Computed values

Crystal; Case; Functional; Average manganese–fluorine bond length [Å]; Average Mn–OH bond length [Å]; Average manganese–water bond length [Å]; Total number of HBs donated to the outer solvating waters; Number of hydrogen bonds accepted from outer-sphere water molecules
aqueous [MnF3(OH)(H2O)2]²⁻; octahedral, sextet; B3LYP-D4/C-PCM with 12 explicit outer waters; 2.124; 2.120; 2.400; 4; 11